According to r2SCAN + T-matrix, Cu on the Si site in 3C-SiC (F4̄3m, cubic) (charge state -1, 2 unpaired electrons) (remark: not checked against measurements; the defect's scattering is probably a little low; a charged defect's resonance can depend on the cell's size; leaves out scattering by the defect's spin or reorientation; rough, as its electronic state depends on the k-points; sensitive to a small gap between the defect's levels) has a ν_res, lowest resonant scattering frequency of phonons, sharp or broad, from phase shifts of 3.4 THz.
According to PBEsol (partly with r2SCAN force constants) + T-matrix, Sb on the Al site in zinc blende AlP (charge state +2) (remark: not checked against measurements; the defect's scattering is probably a little low; a charged defect's resonance can depend on the cell's size) has a ν_res, lowest resonant scattering frequency of phonons, sharp or broad, from phase shifts of 2.6 THz.
At the HSE06 (partly with r2SCAN force constants) + T-matrix level, a vanadium interstitial in diamond cubic Si (charge state +2, 3 unpaired electrons) (remark: not checked against measurements; leaves out scattering by the defect's spin or reorientation) shows a ν_res, lowest resonant scattering frequency of phonons, sharp or broad, from phase shifts of 6.6 THz.
At the r2SCAN + T-matrix level, a N interstitial in zinc blende BP (charge state +1) (remark: not checked against measurements) shows a ν_res, lowest resonant scattering frequency of phonons, sharp or broad, from phase shifts of 6.2 THz.
According to PBEsol (partly with r2SCAN force constants) + T-matrix, interstitial O in wurtzite AlN (P63mc) (charge +1, 1 unpaired electron) (remark: not checked against measurements; the defect's scattering is probably a little low; a charged defect's resonance can depend on the cell's size; leaves out scattering by the defect's spin or reorientation) has a ν_res, lowest resonant scattering frequency of phonons, sharp or broad, from phase shifts of 5.0 THz.
At the PBEsol (partly with r2SCAN force constants) + T-matrix level, Se on the O site in rutile SnO₂ (charge-neutral defect, Se displaced from the lattice site after relaxation) (remark: not checked against measurements) shows a ν_res, lowest resonant scattering frequency of phonons, sharp or broad, from phase shifts of 2.5 THz.